BaMgZn4Al2 (#166); r2SCAN; L* 84; CIELAB a* 1; color parameter b* -5; C* value in CIELAB color space 5
RbLiInF5 (#15); HSE06; calculated direct band gap 7.38 eV; calculated energy gap including spin-orbit interaction 7.38 eV
Fr2NpS3 (C2/c); r²SCAN+rVV10; energy above the convex hull 0.0 meV per atom; ρ 5.78 g cm⁻³; formation enthalpy with spin-orbit coupling -1.617 eV per atom
K2V2O5 (C2/m); HSE06; calculated bandgap energy 3.2 eV